According to r2SCAN+rVV10, a single Ru adatom on the Mo(110) surface alloy with 25 at.% Si in the outermost layer (remark: the added element's arrangement is assumed) has a distance to the nearest Mo atom (at the easiest hop's saddle) of 2.30 Å, a height above the clean surface's outermost atom (at the easiest hop's saddle) of 1.77 Å, a Bader charge (at the easiest hop's saddle) of -0.46 e and a magnitude of its Hirshfeld spin moment (at the easiest hop's saddle) of 0.65 μB.